Computed values

Li4NaRb3S4 (space group P-43m, #215) by WC (remark: doubtful: it includes the strain energy of another functional's geometry) → formation energy -0.9 eV per atom